Calculated properties

With r2SCAN meta-GGA, we obtain for the (110) face of Ni$_{5}$GaAl$_{2}$ (space group Cmmm) (ISPIN = 1) an E$_{surf}$ of 2.1 J/m2.
Calculations on the (010) face of Gd$_{2}$Pt (space group Pnma) with r2SCAN meta-GGA yield an E$_{surf}$ of 1.0 J/m2.
With r²SCAN+rVV10, we obtain for the (10-1) surface of TlSbP2S6 (space group P21) an E$_{surf}$ of 0.2 J/m2.
With r2SCAN meta-GGA, we obtain for the (112) face of ZrCuSi (space group Pnma) an E$_{surf}$ of 2.0 J/m2.
Calculations on the (10-17) surface of ScNi6Ge4 (space group R-3m) with r2SCAN meta-GGA yield an E$_{surf}$ of 1.3 J/m2.
With r2SCAN meta-GGA, we obtain for the (001) surface of Bi2Si2O7 (space group C2/m) an E$_{surf}$ of 0.5 J/m2.
Calculations on the (201) face of NiZr$_{2}$S$_{4}$ (space group Cm) (ISPIN = 1) with r2SCAN meta-GGA (remark: may be polar) yield an E$_{surf}$ of 0.5 J/m2.
With r2SCAN meta-GGA, we obtain for the (130) surface of NbWB (space group Cmcm) an E$_{surf}$ of 3.8 J/m2.
With r2SCAN meta-GGA, we obtain for the (011) face of Ta$_{2}$NbRu$_{3}$ (space group Pmma) an E$_{surf}$ of 2.5 J/m2.
With r²SCAN+rVV10, we obtain for the (213) surface of CaLa2Te4 (space group I-42d) an E$_{surf}$ of 0.7 J/m2.
With r2SCAN meta-GGA, we obtain for the (10-10) surface of WRu3 (space group P-6m2) an E$_{surf}$ of 2.9 J/m2.
Calculations on the (11-22) surface of C40 TaSi2 (space group P6222) with r2SCAN meta-GGA yield an E$_{surf}$ of 2.3 J/m2.
With r2SCAN meta-GGA, we obtain for the (110) face of KMgBO$_{3}$ (space group P2$_{1}$3) an E$_{surf}$ of 0.8 J/m2.
With r2SCAN meta-GGA, we obtain for the (011) face of Zr$_{3}$CAs (space group Cmcm) an E$_{surf}$ of 1.9 J/m2.
With r2SCAN meta-GGA, we obtain for the (111) face of CaO$_{3}$ (space group Aea2) (remark: may be polar) an E$_{surf}$ of 1.0 J/m2.
With r²SCAN+rVV10, we obtain for the (101) face of chalcopyrite NaPN$_{2}$ (space group I$\bar{4}$2d) (remark: may be polar) an E$_{surf}$ of 2.2 J/m2.